- amorphous In-Zn oxide (In:Zn = 1:3), Zn atom (bonded to 4 O; 3.18 Å from the defect) at interstitial H (charge -1; as a hydroxyl; nearest metals Zn at 2.4 Å, In at 2.5 Å, Zn at 2.6 Å, In at 2.6 Å and Zn at 2.8 Å): LAK on r2SCAN geometries (remark: such values missed their lab check; a learned potential made the glass; metals trap two of the electrons, and in HSE06 such forms are almost never as stable as charge +1; includes a lasting rearrangement of the glass) electric quadrupole interaction constant C_Q(⁶⁷Zn) 10.2 MHz
- a-InGaZnO₄ obtained at a quenching rate of 3 K ps⁻¹, Zn atom (bonded to 4 O; 3.54 Å from the defect) at interstitial H (charge +1; as a hydroxyl; nearest metals Ga at 2.3 Å, In at 2.5 Å, In at 2.8 Å, In at 3.1 Å and Zn at 3.2 Å): r2SCAN (remark: not checked against measurements; a learned potential made the glass; without the cell's charged background, about 0.2 eV higher per unit of positive charge; with the core hole its sign may differ) initial-state ΔBE(Zn 1s) vs. the Zn mean in the defect-free film 0.45 eV, initial-state ΔBE(Zn 1s) vs. the same atom without the defect -0.03 eV